First-principles data

| compound | method | remark | energy of the segregated solute minus that at its most stable site in bulk Ru [eV] |
|---|---|---|---|
| Mo diffusion along the (20-21)[1-210] symmetric tilt grain boundary in hcp Ru | DFT (PBEsol) | the same calculation in r2SCAN missed its lab check | -0.22 |